Computed values

DFT (PBEsol) run on rhombohedral W2Si3C5 (R3m), [0001] axis strained uniaxially by -1% finished: mean transverse strain ε_trans = 0.253 %
PBE+D3(BJ) run on ZrPtSe4 (P-3m1), -3% uniaxial strain along [11-20] finished: mean transverse strain ε_trans = 0.785 %
DFT (PBEsol) run on tetragonal Fe3Co3Mg2C2 (P4mm), [110] axis strained uniaxially by -0.5% finished: mean transverse strain ε_trans = 0.142 %
DFT (PBE) run on hexagonal ordered Ta0.5Nb0.5N (P-6), [0001] axis strained uniaxially by -4.5% finished: mean transverse strain ε_trans = 0.951 %